DFT results

PBE gives Gd2MgCu [#225] a V/N of 24.8 Å³/atom.